Simulation summary

YSi (001)/CoAl2O4 (110) interface by r2SCAN+rVV10 (remark: this method failed a lab check: work of separation) → work of separation 1.53 J/m²